formula  symmetry  method  density of states within about 0.2 eV of the Fermi level [states/eV per atom]
WC-type NbN  P-6m2  vdW-DF3-opt2  0.120
GaLa3O  P4/mmm  HSE06  0.692